Computed values

When the point defect Hf(Ta) (next to 4 Ta and 4 W) in rhombohedral W₃Ta₄ (#166) (1 out of 16) is calculated with PBEsol, the electronic DOS in a window of about ±0.4 eV centered on the Fermi energy is 0.863 states/eV per atom.

When the point defect In(Al) in tetragonal Al₂CuMo (#123) (In doping level: 12.5%) is calculated with LDA, the electronic DOS in a window of about ±0.4 eV centered on the Fermi energy is 0.569 states/eV per atom, the total magnetic moment per cell is 0.000 Bohr magnetons and the largest local magnetic moment (spin contribution) is 0.000 Bohr magnetons.

When the point defect Ta(Ti) in trigonal Ti₂ZrTe₆ (#162) (1 out of 6) is calculated with r²SCAN+rVV10, the electronic DOS in a window of about ±0.4 eV centered on the Fermi energy is 0.440 states/eV per atom.

When the point defect P(Te) (site 4 of 4) in trigonal PtHf₄Se₆Te₄ (#156) (P doping level: 25%) is calculated with BEEF-vdW, the electronic DOS in a window of about ±0.4 eV centered on the Fermi energy is 0.289 states/eV per atom.